compound & system & functional & remark & nearest-neighbour distance from the molecule's Mo to inhibitor H [angstrom] & vertical position of the precursor's Mo atom relative to the topmost non-hydrogen atom of the unperturbed layer, positive above [angstrom] & Q_Bader(adsorbate) [e] \\
\hline
bare TiN(100) slab & MoOF4 adsorbed on a full inhibitor layer of butanethiol (bound by BuSH → C4H9S* + ½ H2; 5.6 per nm²), less one molecule per cell,, simulation cell cross-section 1.78 nm² & r²SCAN+rVV10 & it binds more strongly between the inhibitors; the adsorbed precursor is ionized, so this holds only at about one per cell; the reference layer relaxed to a lower form & 2.98 & 0.7 & -0.56 \\
amorphous Si3N4 with 4.3 NH2 and 4.3 NH per nm² & bis(tert-butylimido)bis(dimethylamido)molybdenum adsorbed on a full inhibitor layer of acetylacetone (enol) (bound by Hacac + NH2* → C5H7O2* + NH3; 3.4 per nm²), less one molecule per cell,, 1.16 nm² cell & r²SCAN+rVV10 & crowded by its periodic images; one patch of a glass that a learned potential made; the slab has a lower form & 3.23 & 3.1 & 0.02 \\
clean Mo(110) & MoO2Cl2 adsorbed on a full inhibitor layer of hexamethyldisilazane (bound by SiMe3(NHSiMe3) → SiC3H10N* + SiC3H9*; 1.3 per nm²), simulation cell cross-section 1.54 nm² & r²SCAN+rVV10 & the adsorbed precursor is ionized, so this holds only at about one per cell & 3.11 & 1.7 & -0.43 \\